Crystal & Space group & Case & Method & Electron deformation potential [eV] \\
\hline
As1 Mg1 P1 Sn1 & I2_12_12_1, #24 & - & strained cells' levels (r²SCAN, without spin-orbit coupling) & 4.4 \\
zircon-type yttrium orthovanadate & - & temperature: 900, bands: hse06, carriers: electrons, doping: 19 & strained cells' levels (r²SCAN, without spin-orbit coupling) & 1.0 \\
Ag2MgGeSe4 & I-4 & - & strained cells' levels (r²SCAN, without spin-orbit coupling) & 4.1 \\
Ag2 Ge1 Se4 Sr1 & I222, #23 & - & strained cells' levels (r²SCAN, without spin-orbit coupling) & 2.9 \\
Cd2 S3 Zn1 & Imm2, #44 & - & strained cells' levels (r²SCAN, without spin-orbit coupling) & 4.7 \\
wurtz-stannite Ag2CdSiS4 & - & - & strained cells' levels (r²SCAN, without spin-orbit coupling) & 5.1 \\
stannite-type copper zinc germanium sulfide & - & - & strained cells' levels (r²SCAN, without spin-orbit coupling) & 6.2 \\
Cs2 P2 S6 & Immm, #71 & - & strained cells' levels (r²SCAN, without spin-orbit coupling) & 1.2 \\
BiRuTe & P21/c & temperature: 600, bands: hse06, carriers: electrons, doping: 19 & strained cells' levels (r²SCAN, without spin-orbit coupling) & 2.4 \\
Bi1 O4 Sc1 & P2/c, #13 & - & strained cells' levels (r²SCAN, without spin-orbit coupling) & 3.9 \\
Ag2In2GeS6 & Cc & - & strained cells' levels (r²SCAN, without spin-orbit coupling) & 1.2 \\
ScVO2(SO3)2 & P21/c & - & strained cells' levels (r²SCAN, without spin-orbit coupling) & 1.1 \\